First-principles data

## NaLi$_{2}$PdF$_{8}$ [P2/m, monoclinic]
DFT (r2SCAN) results
heat of formation: -2.20 eV per atom